With r²SCAN ΔSCF on r²SCAN+rVV10 geometries, we obtain for a surface Ru atom (bonded to 6 Al and 4 Ru, and to C and Al of the adsorbate; 0.2 Å above the adsorbate-free surface's top heavy atom) beside reacted AlMe2Cl (split into C2H6Al (on Ru) and Cl (on Al and Ru)) on clean RuAl(110) slab (θ = 1.00 nm⁻²) (remark: its lab check passed, but had no case like this; other products may be lower) a core-level Ru 3d5/2 binding-energy shift (relative to the substrate's own line) of 0.24 eV, an initial-state part of the Ru 3d5/2 shift (relative to the substrate's own line) of 0.22 eV and a final-state (screening) part of the Ru 3d5/2 shift (relative to the substrate's own line) of 0.02 eV.